First-principles data

a-InGaZnO$_4$ cooled at a rate of 3 × 10¹² K/s, O atom (bonded to 1 Ga and 2 Zn at 1.82 to 1.90 Å), defect-free, quenched sample 2 by r²SCAN with semicore states (remark: such values missed their lab check; a learned potential made the glass) -> ¹⁷O QCC (C_Q) 3.52 MHz